* Nb₂TaTi₄W₂ in C2/m, monoclinic: MACE-MPA-0 (machine-learned potential) Voigt–Reuss–Hill shear modulus 40.87 GPa, E_VRH 112.0 GPa, Poisson's ratio (Hill) 0.370, vL (polycrystal) 4.452 km/s, transverse acoustic velocity vT in polycrystalline form 2.025 km/s, Debye temperature (elastic) 263.6 K
* MgCdZn2Se4 in I-4m2: GGA-PBEsol enthalpy of formation -0.62 eV/atom
* Au₂CuP in P4/mmm, tetragonal: HSE06 hybrid DFT calculated energy band gap 0.00 eV
* CaFeOTe in Cmcm: HSE06 hybrid DFT calculated energy band gap 2.50 eV